Computed values

Na2PdF4 in P21/c, (001) surface
functional: r2SCAN+rVV10
remark: about 0.6 eV more on a face of like energy
electron affinity at the semilocal level: 3.47 eV
ionisation potential from a semi-local functional: 5.20 eV

Ag2GeO3 (silver metagermanate) in P212121, #19
functional: DFT-r2SCAN
D_calc: 6.50 g/cc
energy above the convex hull of competing phases: 15 meV per atom
crystal binding energy relative to isolated atoms: 4.00 eV atom⁻¹

C14 FeBe2 (11-22)
functional: DFT-r2SCAN
vacuum work function: 4.76 eV

LiSr2Hg in Amm2, #38
functional: r2SCAN+rVV10
atomic volume: 34.6 Å^3/atom